First-principles data

At the PBEsol on HSE06 geometries level, a Nb_C center in cubic C (Fd-3m, cubic) (charge -1, spin 1, about Td symmetry, nucleus: C with 4 C at 1.49 to 1.56 Å, 2.59 Å from the atom with the most spin, mean of 12 alike) shows a ¹³C isotropic hyperfine parameter a_iso of 31.4 MHz, a dipolar part of the ¹³C hyperfine interaction, (A∥ − A_iso)/2 of 1.11 MHz and a Voronoi spin population of the atom of 0.026 electrons.

At the DD-PBE0 on HSE06 geometries level, the Si_C–Si_C center in 4H-SiC (P63mc, hexagonal) (4H polytype, charge +1, spin 1/2, on the hexagonal site of C and the hexagonal site of C, about Cs symmetry, nucleus: C with 4 Si at 1.87 to 1.90 Å, 3.22 Å from the atom with the most spin, mean of 2 alike) shows a ¹³C isotropic hyperfine parameter a_iso of 14.3 MHz, a dipolar part of the ¹³C hyperfine interaction, (A∥ − A_iso)/2 of 10.2 MHz and a Voronoi spin population of the atom of 0.088 electrons.